* W4PCl (P4mm, no. 99): rev-vdW-DF2 mean atomic volume 17.2 A^3/atom
* YGa2AlN4 (I-4m2, no. 119): PET-OMAD-S (machine-learned potential) lowest optical phonon frequency at Γ (imaginary shown as negative) -240.8 cm-1
* wurtzite cadmium selenide (P63mc, no. 186), (0001) biaxial strain, ε = +2.4%: PBE+D3(BJ) calculated energy gap 0.54 eV [measured: unstrained CdSe (wurtzite, P63mc): band gap = 1.75 eV (300 K)]
* Ta2W3N5 (P-6m2, no. 187): PET-OMat-S (machine-learned potential) C44 104.6 GPa, Poisson's ratio (Hill) 0.308, longitudinal wave velocity of the polycrystalline aggregate 5.936 km/s, transverse elastic wave velocity in the polycrystal 3.128 km/s, θ_D from the mean sound velocity 473.7 K
* LaIr3GeSi (P6/mmm, no. 191): GGA-PBEsol E_form -0.81 eV atom⁻¹
* CdHgMg2Se4 (Pmm2, no. 25), [010]–[100] shear strain: +4.5%: HSE06@PBE calculated E_g (direct) 1.687 eV
* YSc2InN4 (P4mm), -2.25% biaxial strain in the (001) plane: GGA-PBE energy difference ΔE with respect to the unstrained lattice 13.09 meV per atom, mean biaxial stress (tension positive) -7.258 GPa
* CuPt-type Ga2AsSb, under uniaxial strain of +3% in the [0001] direction, other dimensions fixed: r²SCAN mean NN distance 2.540 Å, min. As–1NN distance 2.500 Å, distance from As to its farthest first-shell neighbor 2.545 Å
* Hg2ZnTe3 (C2, no. 5): LDA E_form -0.15 eV atom⁻¹
* SiSn (R-3m, no. 166), (11-20) biaxial strain, ε = -1%: PET-OMat-S (machine-learned potential) (remark: without LO-TO splitting) maximum zone-center phonon frequency (no LO-TO splitting) 445 cm-1
* TiP (P63/mmc): GGA-PBEsol mean atomic volume 15.3 A^3/atom
* Hg2Zn2S3Se (P3m1, no. 156): r²SCAN (remark: without LO-TO splitting) maximum zone-center phonon frequency (no LO-TO splitting) 328 cm-1
* LiMgIn2 (F-43m, no. 216), pressurized to 6 GPa: GGA-PBEsol calculated energy gap 0.00 eV
* indium germanate (In2Ge2O7) (Fd-3m, no. 227): HSE06@PBE calculated energy gap 2.63 eV [measured: In2Ge2O7 (C2/m): band gap = 4.43 eV]
* antiperovskite Sc3InN (Pm-3m, no. 221), (001) biaxial strain, ε = -0.5%: GGA-PBEsol density of states N(E) averaged over approximately E_F ± 0.2 eV 0.457 states/eV per atom, energy difference ΔE with respect to the unstrained lattice 0.782 meV per atom, mean biaxial stress (tension positive) -1.340 GPa
* HfZr3O8 (C2/m, no. 12), -4.5% strain applied along the [010] axis: r²SCAN calculated energy gap 4.05 eV
* Au2Al (P63/mmc, no. 194): GGA-PBEsol density of states N(E) averaged over approximately E_F ± 0.2 eV 0.228 states/eV per atom
* CaSrTi2O6 (Fm-3m, no. 225): MACE-MPA-0+D3(BJ) (machine-learned potential) mean atomic volume 11.8 A^3/atom
* InGa2N3 (C2221, no. 20): GGA-PBEsol mean atomic volume 12.6 A^3/atom
* tetragonal rutile stannic oxide, (110) biaxial strain, ε = -2.4%: GGA-PBE lowest optical phonon frequency at Γ (imaginary shown as negative) 72.40 cm-1
* soda ash (Na2CO3) (C2/m, no. 12): GGA-PBEsol (remark: doubtful: it includes the strain energy of another functional's geometry) E_form -1.78 eV atom⁻¹ [measured: formation enthalpy = -1131 kJ/mol (298 K)]
* TaSbS5 (Cmcm): MACE-MPA-0 (machine-learned potential) mean atomic volume 35.8 A^3/atom
* LiPt7 (Fm-3m), -0.8% uniaxial strain along [110]: GGA-PBE density of states N(E) averaged over approximately E_F ± 0.2 eV 1.145 states/eV per atom, energy difference ΔE with respect to the unstrained lattice 0.746 meV per atom, stress along the uniaxial loading direction (positive for tension) -2.012 GPa
* orthorhombic tridymite (silicon dioxide) (C2221, no. 20), -2.4% (100) biaxial strain, out-of-plane dimension fixed: Vashishta (force field) energy difference ΔE with respect to the unstrained lattice 3.901 meV per atom, mean biaxial stress (tension positive) -1.901 GPa
* BST50 (BaSrTi2O6) (Fm-3m, no. 225), -2% strain applied along the [001] axis: CHGNet 0.3.0 (machine-learned potential) mean atomic volume 12.6 A^3/atom
* PZT 50/50 (Pb2ZrTiO6) (Fm-3m, no. 225): GGA-PBEsol (remark: without LO-TO splitting) maximum zone-center phonon frequency (no LO-TO splitting) 820 cm-1
* WMoN2 (P3m1), +2.4% uniaxial strain along [11-20]: GGA-PBE mean atomic volume 10.3 A^3/atom
* InGaSeTe (Amm2): PW91 density of states N(E) averaged over approximately E_F ± 0.4 eV 0.066 states/eV per atom
* GaB4N3P2 (R3m): GFN1-xTB (tight binding) mean atomic volume 9.7 A^3/atom
* Tl3SbTe3 (R3m, no. 160), [1-100]–[0001] shear strain: +4.5%: GGA-PBE mean NN distance 3.050 Å, min. Sb–1NN distance 2.831 Å, distance from Sb to its farthest first-shell neighbor 2.831 Å
* NbV (Cmmm), +1.5% shear strain between [100] and [001]: MACE-MPA-0 (machine-learned potential) (remark: without LO-TO splitting) maximum zone-center phonon frequency (no LO-TO splitting) 193 cm-1
* Mo2S3Se, 2D sheet, +1.2% in-plane biaxial strain: HSE06@PBE (remark: doubtful) electron affinity (EA) 4.23 eV